First-principles data

We ran ωB97X-D3(BJ) on gaseous LaCl2(NHtBu) (name: (tert-butylamido)dichlorolanthanum) and found that its Hirshfeld charge on the La atom is 0.89 e, its least positive Hirshfeld charge on one Cl atom is -0.37 e, its most positive Hirshfeld charge on one Cl atom is -0.36 e and its Hirshfeld charge on the tert-butylamido ligand is -0.17 e.